Calculated properties

orthorhombic WIn2BiO8 in Cmmm was studied in r2SCAN, where its average DOS within approximately ±0.4 eV of the Fermi level equals 0.107 states/eV per atom.
Zr3ScV4Ge4 in I4mm was studied in SOGGA, where its average DOS within approximately ±0.4 eV of the Fermi level equals 0.625 states/eV per atom.
Within r²SCAN+SOC, tetragonal Hf8Rh2AgAu in I4/mmm is found to have an average DOS within approximately ±0.4 eV of the Fermi level of 0.572 states/eV per atom and a mixing enthalpy with respect to P4/mmm Hf4RhAu and P4/mmm Hf4RhAg of -2.816 meV/atom.
Within OFR2, orthorhombic ScAlB4 in Pmmm is found to have an average DOS within approximately ±0.4 eV of the Fermi level of 0.207 states/eV per atom and a mixing enthalpy with respect to P6/mmm ScB2 and P6/mmm AlB2 of -10.75 meV/atom.
tetragonal Sc2BiO2 in I4/mmm was studied in OFR2, where its average DOS within approximately ±0.4 eV of the Fermi level equals 0.123 states/eV per atom.
Within PBEsol, Ta3N2S in P63/mmc is found to have an average DOS within approximately ±0.4 eV of the Fermi level of 0.512 states/eV per atom.
Within SCAN+rVV10, monoclinic Ta9Sn2Pb in C2/m is found to have an average DOS within approximately ±0.4 eV of the Fermi level of 0.635 states/eV per atom.
monoclinic HfV3S3Se5 in Pm was studied in r²SCAN+D3(BJ), where its average DOS within approximately ±0.4 eV of the Fermi level equals 0.445 states/eV per atom, its spin polarization near the Fermi level equals 74.94 % and its max. atomic spin moment m_s equals 1.351 Bohr magnetons.
tetragonal Sr2Ca2Ru4SiGe3 in I4mm was studied in HSE06, where its average DOS within approximately ±0.4 eV of the Fermi level equals 0.243 states/eV per atom.
Within TASK, trigonal TaMo3S4Se2Te2 in P3m1 is found to have an average DOS within approximately ±0.4 eV of the Fermi level of 0.344 states/eV per atom.
orthorhombic Ti6HfNb2In3 in Cmmm was studied in TM, where its average DOS within approximately ±0.4 eV of the Fermi level equals 1.162 states/eV per atom.
Sr2CaCo3Si6 in C2/m was studied in vdW-DF3-opt2, where its average DOS within approximately ±0.4 eV of the Fermi level equals 0.713 states/eV per atom.
tetragonal Ta4Nb4NiPd3 in I4mm (under an applied pressure of 1.5 GPa) was studied in HSE06, where its average DOS within approximately ±0.4 eV of the Fermi level equals 0.616 states/eV per atom.
Cu4Ge2SeSTe4 in Cm was studied in HSE12s+SOC, where its average DOS within approximately ±0.4 eV of the Fermi level equals 0.150 states/eV per atom and its mixing enthalpy with respect to Imm2 Cu2GeSeTe2 and Imm2 Cu2GeSTe2 equals 1.256 meV/atom.
monoclinic Sr6Ag3AlSn2 in C2 was studied in r²SCAN+D3(BJ)-ATM, where its average DOS within approximately ±0.4 eV of the Fermi level equals 0.627 states/eV per atom and its mixing enthalpy with respect to Amm2 Sr2AgAl and Amm2 Sr2AgSn equals -4.915 meV/atom.
ZrPdGa in Cm was studied in r2SCAN, where its average DOS within approximately ±0.4 eV of the Fermi level equals 0.630 states/eV per atom and its maximum phonon frequency at Γ (simulation cell) equals 224.2 cm-1.